{"compound": "a-InGaO (In:Ga = 1:1)", "system": "defect-free", "method": "r2SCAN with semicore states", "remark": "such values missed their lab check, which had only other elements; a learned potential made the glass", "mean absolute ¹¹⁵In quadrupolar coupling constant C_Q averaged over 4 quenched samples [MHz]": 233, "mean absolute ¹¹⁵In quadrupolar coupling constant C_Q (minimum of 4 quenched samples) [MHz]": 229, "highest per-sample mean magnitude of the ¹¹⁵In nuclear quadrupole coupling constant C_Q across 4 quenched samples [MHz]": 235, "scatter (1σ) of the mean size of the quadrupole coupling C_Q of ¹¹⁵In (over 4 quenched samples) [MHz]": 3}
{"compound": "amorphous In-Ga-Zn-O (In:Ga:Zn = 2:1:2)", "system": "28 In atoms, defect-free, quenched sample 1", "method": "HSE06 on r2SCAN geometries", "remark": "such values missed their lab check, which had only other elements; a learned potential made the glass", "all-site mean magnitude of C_Q (e²qQ/h) for ¹¹⁵In [MHz]": 220, "¹¹⁵In QCC C_Q (mean magnitude over the 16 atoms with an oxygen coordination number of 5) [MHz]": 223, "¹¹⁵In QCC C_Q (mean magnitude over the 9 atoms with an oxygen coordination number of 6) [MHz]": 214}
{"compound": "amorphous In-Ga-Zn-O (In:Ga:Zn = 4:1:1)", "system": "defect-free", "method": "r2SCAN with semicore states", "remark": "such values missed their lab check, which had only other elements; a learned potential made the glass", "mean absolute ¹¹⁵In quadrupolar coupling constant C_Q averaged over 4 quenched samples [MHz]": 215, "mean absolute ¹¹⁵In quadrupolar coupling constant C_Q (minimum of 4 quenched samples) [MHz]": 211, "highest per-sample mean magnitude of the ¹¹⁵In nuclear quadrupole coupling constant C_Q across 4 quenched samples [MHz]": 225, "scatter (1σ) of the mean size of the quadrupole coupling C_Q of ¹¹⁵In (over 4 quenched samples) [MHz]": 6}
{"compound": "amorphous InGaZnO4 of low density (5.53 g/cm³)", "system": "24 In atoms, defect-free, quenched sample 2", "method": "r2SCAN", "remark": "such values missed their lab check, which had only other elements; a learned potential made the glass", "all-site mean magnitude of C_Q (e²qQ/h) for ¹¹⁵In [MHz]": 200, "¹¹⁵In QCC C_Q (mean magnitude over the 12 atoms with an oxygen coordination number of 5) [MHz]": 235, "¹¹⁵In QCC C_Q (mean magnitude over the 12 atoms with an oxygen coordination number of 6) [MHz]": 164}
{"compound": "a-InZnO (In:Zn = 1:5)", "system": "12 In atoms, defect-free, quenched sample 1", "method": "r2SCAN with semicore states", "remark": "such values missed their lab check, which had only other elements; a learned potential made the glass", "all-site mean magnitude of C_Q (e²qQ/h) for ¹¹⁵In [MHz]": 211, "¹¹⁵In QCC C_Q (mean magnitude over the 8 atoms with an oxygen coordination number of 5) [MHz]": 227, "¹¹⁵In QCC C_Q (mean magnitude over the 4 atoms with an oxygen coordination number of 6) [MHz]": 179}
{"compound": "amorphous In-Ga-Zn-O (In:Ga:Zn = 4:2:3)", "system": "32 In atoms, defect-free, quenched sample 6", "method": "HSE06 on r2SCAN geometries", "remark": "such values missed their lab check, which had only other elements; a learned potential made the glass", "all-site mean magnitude of C_Q (e²qQ/h) for ¹¹⁵In [MHz]": 192, "¹¹⁵In QCC C_Q (mean magnitude over the 3 atoms with an oxygen coordination number of 4) [MHz]": 158, "¹¹⁵In QCC C_Q (mean magnitude over the 19 atoms with an oxygen coordination number of 5) [MHz]": 207, "¹¹⁵In QCC C_Q (mean magnitude over the 10 atoms with an oxygen coordination number of 6) [MHz]": 173}
{"compound": "amorphous In-Ga-Zn oxide (In:Ga:Zn = 2:1:1)", "system": "36 In atoms, defect-free, quenched sample 5", "method": "r2SCAN with semicore states", "remark": "such values missed their lab check, which had only other elements; a learned potential made the glass", "all-site mean magnitude of C_Q (e²qQ/h) for ¹¹⁵In [MHz]": 220, "¹¹⁵In QCC C_Q (mean magnitude over the 4 atoms with an oxygen coordination number of 4) [MHz]": 328, "¹¹⁵In QCC C_Q (mean magnitude over the 17 atoms with an oxygen coordination number of 5) [MHz]": 224, "¹¹⁵In QCC C_Q (mean magnitude over the 15 atoms with an oxygen coordination number of 6) [MHz]": 187}
{"compound": "amorphous In-Ga-Zn oxide (In:Ga:Zn = 1:3:2)", "system": "12 In atoms, defect-free, quenched sample 3", "method": "r2SCAN with semicore states", "remark": "such values missed their lab check, which had only other elements; a learned potential made the glass", "all-site mean magnitude of C_Q (e²qQ/h) for ¹¹⁵In [MHz]": 194, "¹¹⁵In QCC C_Q (mean magnitude over the 6 atoms with an oxygen coordination number of 5) [MHz]": 215, "¹¹⁵In QCC C_Q (mean magnitude over the 6 atoms with an oxygen coordination number of 6) [MHz]": 173}